r²SCAN0 gives Rh in Fm-3m a bulk modulus of 310 GPa. Measurements on it find a bulk modulus of 275 GPa (fcc).